First-principles data

[DFT-PBEsol] samarium aluminum germanide SmAl2Ge2 (P-3m1): Hubbard-I f-to-conduction-band excitation energy = 5.9 eV
[DFT-PBEsol] Eu2PdTl (P4/mmm): Hubbard-I f-to-conduction-band excitation energy = 0.6 eV
[DFT-PBEsol] uranium monosilicide (Imma): Hubbard-I f-to-conduction-band excitation energy = 0.4 eV
[DFT-PBEsol] EuSbSiO6 (P312): Hubbard-I f-to-conduction-band excitation energy = 8.6 eV
[DFT-PBEsol] SmZn2Ge2 (I4/mmm): Hubbard-I f-to-conduction-band excitation energy = 6.0 eV
[DFT-PBEsol] Eu2MoO4S2 (I-42m): Hubbard-I f-to-conduction-band excitation energy = 8.1 eV
[DFT-PBEsol] europium bismuth oxide Eu3BiO6 (R3): Hubbard-I f-to-conduction-band excitation energy = 7.7 eV
[DFT-PBEsol] strontium europium bismuth oxide Sr2EuBiO6 (R-3): Hubbard-I f-to-conduction-band excitation energy = 6.3 eV
[DFT-PBEsol] RbCeGa8 intermetallic (Cmmm): Hubbard-I f-to-conduction-band excitation energy = 2.5 eV
[DFT-PBEsol] uranium niobium nitride UNbN2 (R-3m): Hubbard-I f-to-conduction-band excitation energy = 3.4 eV
[DFT-PBEsol] SmYSb (I4/mmm): Hubbard-I f-to-conduction-band excitation energy = 5.7 eV
[DFT-PBEsol] EuLuO2(OH)2 (P2_1/m): Hubbard-I f-to-conduction-band excitation energy = 7.9 eV
[DFT-PBEsol] U2PN2 (P-3m1): Hubbard-I f-to-conduction-band excitation energy = 2.7 eV
[DFT-PBEsol] Yb3Al2O5F2 (I4/mmm): Hubbard-I f-to-conduction-band excitation energy = 2.6 eV
[DFT-PBEsol] fergusonite-type europium orthotantalate: Hubbard-I f-to-conduction-band excitation energy = 8.3 eV
[DFT-PBEsol] SmTlPb2 intermetallic (Cmcm): Hubbard-I f-to-conduction-band excitation energy = 5.8 eV
[DFT-PBEsol] Gd2Ir3Ga (R-3m): Hubbard-I f-to-conduction-band excitation energy = 7.3 eV
[DFT-PBEsol] Nd4Sb3 (I-43d): Hubbard-I f-to-conduction-band excitation energy = 5.0 eV
[DFT-PBEsol] SmAl2Sn2 intermetallic (P-3m1): Hubbard-I f-to-conduction-band excitation energy = 6.0 eV
[DFT-PBEsol] KSmPdO3 (C2/m): Hubbard-I f-to-conduction-band excitation energy = 6.2 eV
[DFT-PBEsol] europium phosphate (I4_1/amd): Hubbard-I f-to-conduction-band excitation energy = 9.0 eV
[DFT-PBEsol] SmPd2P2 (I4/mmm): Hubbard-I f-to-conduction-band excitation energy = 6.0 eV
[DFT-PBEsol] Sm2AgIn3 intermetallic (P3m1): Hubbard-I f-to-conduction-band excitation energy = 5.8 eV
[DFT-PBEsol] USbN (P4/nmm): Hubbard-I f-to-conduction-band excitation energy = 3.9 eV